MnO6Pb2Ti in P4/mmm, biaxially strained by +2% in the (001) plane | GGA-PBE | strain normal to the (001) plane -1.570 %
HgLi4Na2Pb in P4/mmm, biaxially strained by -0.8% in the (001) plane | GGA-PBEsol | strain normal to the (001) plane 0.659 %
CrN (chromium nitride) in I4/mmm, biaxially strained by -1.5% in the (001) plane | GGA-PBEsol | strain normal to the (001) plane 0.458 %
Co6TaW in P4/mmm, biaxially strained by -0.8% in the (001) plane | r²SCAN | strain normal to the (001) plane 0.752 %
HfGeTi2O8 in Pmm2, -1% biaxial strain in the (001) plane | r2SCAN+rVV10 | strain normal to the (001) plane 1.690 %
AsNaZn in P4/nmm, biaxially strained by +0.75% in the (001) plane | GGA-PBEsol | strain normal to the (001) plane -0.411 %
Fe2PdRu in P4/mmm, biaxially strained by -2.4% in the (001) plane | GGA-PBE (remark: doubtful) | strain normal to the (001) plane 3.958 %
C5Ta3W2 in I4/mmm, biaxially strained by -0.8% in the (001) plane | GGA-PBE | strain normal to the (001) plane 0.321 %
K2PdCl4 (potassium tetrachloropalladate(II)) in P4/mmm, biaxially strained by +1.5% in the (001) plane | r²SCAN | strain normal to the (001) plane -0.933 %
AlAs3Ga2 in I-4m2, biaxially strained by +1% in the (001) plane | GGA-PBE | strain normal to the (001) plane -0.888 %
Cu (copper), biaxially strained by +2% in the (001) plane | GGA-PBEsol (remark: doubtful) | strain normal to the (001) plane -2.703 %
rutile vanadium dioxide, biaxially strained by +1.6% in the (001) plane | GGA-PBEsol | strain normal to the (001) plane -1.135 %
BaO9Sr2Ti3 in P4/mmm, biaxially strained by +1.6% in the (001) plane | r²SCAN | strain normal to the (001) plane -0.979 %
CaF4Mn in I4/mcm, biaxially strained by -2.4% in the (001) plane | GGA-PBE | strain normal to the (001) plane 1.172 %
BaMnSb2 in I4/mmm, biaxially strained by +2.4% in the (001) plane | GGA-PBE (remark: not the ground state) | strain normal to the (001) plane -3.470 %
In3AsSb2 in I-4m2, +2.25% biaxial strain in the (001) plane | GGA-PBEsol | strain normal to the (001) plane -2.595 %